First-principles data

Q: What does LDA give for GaAlP2 (space group R3m) (-1.5% biaxial strain in the (11-20) plane)?
A: The energy relative to the unstrained cell is 5.408 meV/atom and the mean in-plane stress, positive in tension is -2.860 GPa.

Task: estimate the GFN1-xTB (tight binding) result for cubic AlAs ([001] axis strained uniaxially by +1.5%).
Answer: energy relative to the unstrained cell 0.737 meV/atom and uniaxial stress, positive in tension 0.752 GPa